Simulation summary

At the r2SCAN level, Sr$_{2}$PtCu (space group P2$_{1}$/m) shows an electric field gradient V$_{zz}$ at Pt of 14.0 ×10²¹ V/m² and an EFG asymmetry parameter η at the Pt site of 0.44. According to r2SCAN, YRuIrP$_{2}$ (space group I$\bar{4}$m2) has an electric field gradient V$_{zz}$ at Ru of -1.42 ×10²¹ V/m², a Ru quadrupolar coupling constant C$_{Q}$ (absolute value) of 15.8 MHz and a highest Ru NQR frequency of 4.74 MHz. According to r2SCAN, Cs$_{2}$HgPb (space group Cmcm) has an electric field gradient V$_{zz}$ at Hg of -54.8 ×10²¹ V/m² and an EFG asymmetry parameter η at the Hg site of 0.43. At the r2SCAN level, SrMgZrPt$_{2}$ (space group I$\bar{4}$m2) shows an electric field gradient V$_{zz}$ at Pt of -26.7 ×10²¹ V/m² and an EFG asymmetry parameter η at the Pt site of 0.56. At the r2SCAN level, La2YAu2Zn2Si4 (space group Immm) shows an electric field gradient V$_{zz}$ at Au of -11.9 ×10²¹ V/m², an EFG asymmetry parameter η at the Au site of 0.32, an Au quadrupolar coupling constant C$_{Q}$ (absolute value) of 157 MHz and a highest Au NQR frequency of 79.7 MHz. According to r2SCAN, Pb$_{2}$IrF$_{8}$ (space group C2/m) has an electric field gradient V$_{zz}$ at Pb of 15.9 ×10²¹ V/m², an electric field gradient V$_{zz}$ at Ir of -38.3 ×10²¹ V/m², an EFG asymmetry parameter η at the Ir site of 0.62, an Ir quadrupolar coupling constant C$_{Q}$ (absolute value) of 755 MHz and a highest Ir NQR frequency of 401 MHz. According to r2SCAN, Mg$_{5}$PtZn$_{4}$ (space group P4/mmm) has an electric field gradient V$_{zz}$ at Pt of -1.90 ×10²¹ V/m² and an EFG asymmetry parameter η at the Pt site of 0.00. According to r2SCAN, Ti$_{3}$Pt$_{2}$Ga (space group P4/mmm) has an electric field gradient V$_{zz}$ at Pt of -9.56 ×10²¹ V/m² and an EFG asymmetry parameter η at the Pt site of 0.00. At the r2SCAN level, ScIrSi (space group P$\bar{6}$2m) shows an electric field gradient V$_{zz}$ at Ir of 15.0 ×10²¹ V/m² and an EFG asymmetry parameter η at the Ir site of 0.04. At the r²SCAN+rVV10 level, LaIrIn$_{2}$Te (space group P4/mmm) shows an electric field gradient V$_{zz}$ at La of -0.41 ×10²¹ V/m², a La quadrupolar coupling constant C$_{Q}$ (absolute value) of 2.03 MHz, a highest La NQR frequency of 0.435 MHz, an electric field gradient V$_{zz}$ at Ir of 78.3 ×10²¹ V/m² and an EFG asymmetry parameter η at the Ir site of 0.00. At the r2SCAN level, Cs$_{2}$HgF$_{4}$ (space group I4/mmm) shows an electric field gradient V$_{zz}$ at Hg of -12.0 ×10²¹ V/m² and an EFG asymmetry parameter η at the Hg site of 0.00. At the r2SCAN level, CaIrAs (space group P213) shows an electric field gradient V$_{zz}$ at Ir of 22.1 ×10²¹ V/m² and an EFG asymmetry parameter η at the Ir site of 0.00.